{"compound": "gas-phase reaction Ga(CH2SiMe3)Cl2 → GaCl2 + CH2SiMe3", "method": "r2SCAN-D4//PBE0-D3(BJ)", "remark": "not checked against measurements", "reaction enthalpy for bond cleavage at 298 K [kJ mol⁻¹]": 298.9}
{"compound": "the gas-phase reaction LaCp3(SMe2) → LaCp3 + Me2S", "method": "CCSD(T)//PBE0-D3(BJ)", "remark": "not checked against measurements", "reaction enthalpy for bond cleavage at 298 K [kJ mol⁻¹]": 72.1}
{"compound": "gas-phase reaction PMe2(OSiMe3) → PMe2 + OSiMe3", "method": "CCSD(T)//PBE0-D3(BJ)", "remark": "not checked against measurements", "reaction enthalpy for bond cleavage at 298 K [kJ mol⁻¹]": 421.3}
{"compound": "gas-phase reaction Mg(vinyl)Cl → MgCl + vinyl", "method": "r2SCAN-D4//PBE0-D3(BJ)", "remark": "not checked against measurements", "reaction enthalpy for bond cleavage at 298 K [kJ mol⁻¹]": 268.3}
{"compound": "the gas-phase reaction TiCl3(NHMe) → TiCl3 + NHMe", "method": "PBE0-D3(BJ)", "remark": "not checked against measurements", "reaction enthalpy for bond cleavage at 298 K [kJ mol⁻¹]": 303.8, "reaction entropy ΔS_r (298 K, 1 bar) [J/(mol K)]": 168}
{"compound": "gas-phase reaction TiCl3(NSi2H6) → TiCl3 + NSi2H6", "system": "NSi2H6: disilylamido", "method": "r2SCAN-D4//PBE0-D3(BJ)", "remark": "not checked against measurements", "reaction enthalpy for bond cleavage at 298 K [kJ mol⁻¹]": 370.4}
{"compound": "gas-phase reaction AlCl2(SH) → AlCl2 + SH", "method": "ωB97M(2)//PBE0-D3(BJ)", "remark": "not checked against measurements", "reaction enthalpy for bond cleavage at 298 K [kJ mol⁻¹]": 390.3}
{"compound": "the gas-phase reaction GeH3(SiMe3) → GeH3 + SiMe3", "method": "PBE0-D3(BJ)", "reaction enthalpy for bond cleavage at 298 K [kJ mol⁻¹]": 306.7, "reaction entropy ΔS_r (298 K, 1 bar) [J/(mol K)]": 164}
{"compound": "the gas-phase reaction Y(nPr)3 → Y(nPr)2 + nPr", "method": "PBE0-D3(BJ)", "remark": "not checked against measurements", "reaction enthalpy for bond cleavage at 298 K [kJ mol⁻¹]": 263.6, "reaction entropy ΔS_r (298 K, 1 bar) [J/(mol K)]": 210}
{"compound": "the gas-phase reaction Ge(SiH3)4 → Ge(SiH3)3 + SiH3", "method": "ωB97M(2)//PBE0-D3(BJ)", "reaction enthalpy for bond cleavage at 298 K [kJ mol⁻¹]": 295.9}
{"compound": "gas-phase reaction AlBr3(PH3) → AlBr3 + PH3", "method": "ωB97M-V//PBE0-D3(BJ)", "remark": "this method missed its lab check", "reaction enthalpy for bond cleavage at 298 K [kJ mol⁻¹]": 71.8, "ΔG_r at 298 K and 1 bar [kJ mol⁻¹]": 30, "ΔG_r at 500 K and 1 bar [kJ mol⁻¹]": 0.0, "ΔG_r at 700 K and 1 bar [kJ mol⁻¹]": -30}
{"compound": "gas-phase reaction GaEtCl2 → GaEtCl + Cl", "method": "CCSD(T)//PBE0-D3(BJ)", "remark": "not checked against measurements", "reaction enthalpy for bond cleavage at 298 K [kJ mol⁻¹]": 424.7}